DFT results

## hexagonal KSnS2 (space group P63/mmc), wavelength: 633, thickness: 10
r2SCAN results
CIELAB a*: -3
CIELAB b*: -8
chroma √(a*² + b*²): 9
fraction of incident solar radiation absorbed by a flat surface: 71 %
visible light transmission (VLT) at 10 nm film thickness: 78 %
width of the hyperbolic energy window: 0.68 eV

## orthorhombic K7GaAs2 (space group Immm), wavelength: 555, thickness: 200
r2SCAN results
CIELAB a*: 14
CIELAB b*: -7
chroma √(a*² + b*²): 16
fraction of incident solar radiation absorbed by a flat surface: 65 %
visible light transmission (VLT) at 200 nm film thickness: 6 %
width of the hyperbolic energy window: 0.00 eV

## ReO2 (space group Pbcn), wavelength: 1550, thickness: 10
r2SCAN results
CIELAB a*: -5
CIELAB b*: 1
chroma √(a*² + b*²): 6
fraction of incident solar radiation absorbed by a flat surface: 59 %
visible light transmission (VLT) at 10 nm film thickness: 33 %
width of the hyperbolic energy window: 0.00 eV

## Cs2K5GaAs2 (space group C2/m), wavelength: 555, thickness: 200
r2SCAN results
CIELAB a*: 3
CIELAB b*: -17
chroma √(a*² + b*²): 17
fraction of incident solar radiation absorbed by a flat surface: 62 %
visible light transmission (VLT) at 200 nm film thickness: 11 %
width of the hyperbolic energy window: 0.25 eV

## orthorhombic Cs7Rb2AuO (space group Cmcm), wavelength: 633, thickness: 10
r2SCAN results
CIELAB a*: 12
CIELAB b*: 43
chroma √(a*² + b*²): 45
fraction of incident solar radiation absorbed by a flat surface: 59 %
visible light transmission (VLT) at 10 nm film thickness: 90 %
width of the hyperbolic energy window: 0.00 eV

## monoclinic In11HfSn4O24 (space group C2), wavelength: 633, thickness: 10
r2SCAN+rVV10 results
CIELAB a*: 2
CIELAB b*: 9
chroma √(a*² + b*²): 10
fraction of incident solar radiation absorbed by a flat surface: 82 %
visible light transmission (VLT) at 10 nm film thickness: 80 %
width of the hyperbolic energy window: 0.26 eV

## rhombohedral Na5Cr3O6 (space group R-3m), wavelength: 633, thickness: 10
r2SCAN results
CIELAB a*: 24
CIELAB b*: -11
chroma √(a*² + b*²): 26
fraction of incident solar radiation absorbed by a flat surface: 59 %
visible light transmission (VLT) at 10 nm film thickness: 90 %
a* − b*: 35

## tetragonal Sc17Ti18N36 (space group I-4m2), wavelength: 633, thickness: 10
PBEsol results
CIELAB a*: 5
CIELAB b*: -6
chroma √(a*² + b*²): 8
fraction of incident solar radiation absorbed by a flat surface: 51 %
visible light transmission (VLT) at 10 nm film thickness: 63 %
width of the hyperbolic energy window: 0.00 eV